KLiTlF5 (C2/c, monoclinic) was studied in DFT-r2SCAN, where its valence-band hole effective mass at an angle of 2° to the reciprocal axis a* equals 5.6 mₑ and its hole eff. mass (b direction) equals 9.6 mₑ.
ZrAuSb2 (Amm2, orthorhombic) was studied in DFT-r2SCAN, where its cell volume per atom equals 23.0 Å3/atom.